According to B3LYP-D4/C-PCM with no outer waters, [Hg(C2O4)(OH)(H2O)]- (solvent: water) (distorted seesaw, singlet, ligand bound by 2 carboxyl O; ligand, in any protonation state: oxalate) has a shortest mercury–carboxyl oxygen bond length of 2.106 Å, a largest distance from Hg to a coordinated carboxyl O atom of 2.491 Å, a mercury–hydroxide bond length of 2.026 Å and a length of the Hg–O(aqua) bond of 2.737 Å.